Computed values

Within r2SCAN ΔSCF on r2SCAN+rVV10 geometries, a surface Al atom (bonded to F and 4 O, and to C of the adsorbate; 1.7 Å below the adsorbate-free surface's top heavy atom) beside intact adsorbed Pt(MeCp)Me3 on Al₂O₃ (amorphous, 7.2 surface F per nm²) (at a coverage of 0.90/nm²) (remark: its lab check passed, but had no case like this; one small patch, and a learned potential made the glass; the surface is metastable, as it has a lower form) is found to have an Al 2p3/2 binding energy shift relative to the substrate peak of 0.20 eV, an initial-state part of BE(Al 2p3/2) − BE(substrate Al 2p3/2) of 0.64 eV and a final-state component of the Al 2p3/2 CLS (referenced to the substrate line) of -0.44 eV. Within HSE06 ΔSCF on r2SCAN+rVV10 geometries, an Al atom (bonded to 3 Cl, and to 3 O of the surface) of intact adsorbed AlCl3 on AlN(0001), with OH on three in four of the top Al atoms and H2O on the rest (coverage 1.00 per nm²) (remark: not checked against measurements; the slab has an unscreened polarization field; the surface is metastable, as it has a lower form; a bond of the surface opens) is found to have an Al 2p3/2 chemical shift referenced to the aluminum atom bonded to 3 Cl in the free AlCl₃ molecule of -3.36 eV. Within PBEsol ΔSCF on r2SCAN+rVV10 geometries, an Al atom (in C4H10Al; bonded to 2 C, and to 2 O of the surface) of the adsorbed product of the step O-H* + AlEt3 → O-AlEt2* + C2H6 on (0001)-oriented hexagonal La₂O₃ with a hydroxylated surface carrying 10.0 OH sites per nm² (at a coverage of 0.83/nm²) (remark: not checked against measurements; one of several forms of this termination; the surface is metastable, as it has a lower form; the product may have lower forms; a little less sure, as it converged slowly) is found to have a binding-energy shift of the Al 2p3/2 photoelectron peak relative to the Al site with 3 Al–C bonds in the gas-phase AlEt3 precursor of -2.73 eV.